At the r2SCAN+rVV10 and r2SCAN level, AgAlP2S6 in C2 (remark: signs depend on the cell's orientation) shows a piezoelectric strain coefficient (d34) of 2.2 pC/N and a piezoelectric strain coefficient (d36) of -0.1 pC/N.
At the r2SCAN+rVV10 and r2SCAN level, AgIn2PSe2 in I-4m2 (remark: signs depend on the cell's orientation) shows a piezoelectric strain coefficient (d15) of 11.2 pC/N and a piezoelectric strain coefficient (d31) of 3.1 pC/N.
At the r2SCAN+rVV10 and r2SCAN level, ZrGeTe3Se in Cmc21 (remark: signs depend on the cell's orientation) shows a piezoelectric strain coefficient (d15) of 7.6 pC/N, a piezoelectric strain coefficient (d24) of 10.5 pC/N, a piezoelectric strain coefficient (d31) of -2.4 pC/N, a piezoelectric strain coefficient (d32) of 14.4 pC/N and a piezoelectric strain coefficient (d33) of -1.9 pC/N.
At the r²SCAN level, MgZn4S5 in P3m1 (remark: signs depend on the cell's orientation) shows a piezoelectric strain coefficient (d15) of 6.4 pC/N, a piezoelectric strain coefficient (d22) of 0.8 pC/N, a piezoelectric strain coefficient (d31) of 1.6 pC/N and a piezoelectric strain coefficient (d33) of -2.7 pC/N.
At the r²SCAN level, Ca2InGaO5 in Cmc21 (remark: signs depend on the cell's orientation) shows a piezoelectric strain coefficient (d15) of 7.7 pC/N, a piezoelectric strain coefficient (d24) of -1.0 pC/N, a piezoelectric strain coefficient (d31) of 0.6 pC/N, a piezoelectric strain coefficient (d32) of -3.1 pC/N and a piezoelectric strain coefficient (d33) of 5.8 pC/N.
According to r2SCAN and HSE06, Gd2Be2GeO7 in P-421m (remark: signs depend on the cell's orientation) has a piezoelectric strain coefficient (d14) of 3.0 pC/N and a piezoelectric strain coefficient (d36) of 2.0 pC/N.
At the r2SCAN+rVV10 and r2SCAN level, tungsten(IV) selenide (WSe2) in P63mc (remark: signs depend on the cell's orientation) shows a piezoelectric strain coefficient (d15) of -1.1 pC/N, a piezoelectric strain coefficient (d31) of 0.0 pC/N and a piezoelectric strain coefficient (d33) of -0.9 pC/N.
At the r2SCAN+U and HSE06 level, BaVOF4 in Fdd2 (remark: signs depend on the cell's orientation) shows a piezoelectric strain coefficient (d15) of 12.6 pC/N, a piezoelectric strain coefficient (d24) of -9.7 pC/N, a piezoelectric strain coefficient (d31) of 3.6 pC/N, a piezoelectric strain coefficient (d32) of -5.2 pC/N and a piezoelectric strain coefficient (d33) of 7.6 pC/N.
At the r²SCAN level, tin hexathiohypodiphosphate (Sn2P2S6) in Pc (remark: signs depend on the cell's orientation) shows a piezoelectric strain coefficient (d11) of -15.6 pC/N, a piezoelectric strain coefficient (d12) of -17.0 pC/N, a piezoelectric strain coefficient (d13) of -37.5 pC/N, a piezoelectric strain coefficient (d15) of 85.2 pC/N, a piezoelectric strain coefficient (d24) of 28.8 pC/N and a piezoelectric strain coefficient (d26) of -39.6 pC/N.
At the r²SCAN level, SrCa2WN4 in Pmn21 (remark: signs depend on the cell's orientation) shows a piezoelectric strain coefficient (d15) of 3.9 pC/N, a piezoelectric strain coefficient (d24) of 6.6 pC/N, a piezoelectric strain coefficient (d31) of 26.6 pC/N, a piezoelectric strain coefficient (d32) of 6.6 pC/N and a piezoelectric strain coefficient (d33) of -47.2 pC/N.
At the r2SCAN+rVV10 and r2SCAN level, BaAg2SiSe3S in P1 (remark: signs depend on the cell's orientation) shows a piezoelectric strain coefficient (d31) of -2.9 pC/N, a piezoelectric strain coefficient (d32) of 3.6 pC/N, a piezoelectric strain coefficient (d33) of 0.8 pC/N, a piezoelectric strain coefficient (d34) of 0.4 pC/N, a piezoelectric strain coefficient (d35) of -3.6 pC/N and a piezoelectric strain coefficient (d36) of -1.2 pC/N.
According to r²SCAN, sodium hexafluoroplatinate(IV) (Na2PtF6) in P321 (remark: signs depend on the cell's orientation) has a piezoelectric strain coefficient (d11) of 1.5 pC/N and a piezoelectric strain coefficient (d14) of -0.7 pC/N.
According to r2SCAN+rVV10 and r2SCAN, Tl2HgSnTe4 in I-42m (remark: signs depend on the cell's orientation) has a piezoelectric strain coefficient (d14) of 9.7 pC/N and a piezoelectric strain coefficient (d36) of 10.2 pC/N.
At the r²SCAN level, SrCa3Hf4O12 in Pm (remark: signs depend on the cell's orientation) shows a piezoelectric strain coefficient (d11) of -1.1 pC/N, a piezoelectric strain coefficient (d12) of 0.5 pC/N, a piezoelectric strain coefficient (d13) of 0.5 pC/N, a piezoelectric strain coefficient (d15) of 1.5 pC/N, a piezoelectric strain coefficient (d24) of 0.7 pC/N and a piezoelectric strain coefficient (d26) of -1.9 pC/N.
According to r2SCAN+rVV10 and r2SCAN, La5GaTe8 in I-4 (remark: signs depend on the cell's orientation) has a piezoelectric strain coefficient (d14) of -17.4 pC/N, a piezoelectric strain coefficient (d15) of -21.2 pC/N, a piezoelectric strain coefficient (d31) of -3.5 pC/N and a piezoelectric strain coefficient (d36) of -20.4 pC/N.
At the r²SCAN level, Ag3NSeO3 in R3c (remark: signs depend on the cell's orientation) shows a piezoelectric strain coefficient (d15) of -11.2 pC/N, a piezoelectric strain coefficient (d22) of -1.2 pC/N, a piezoelectric strain coefficient (d31) of -4.8 pC/N and a piezoelectric strain coefficient (d33) of 18.6 pC/N.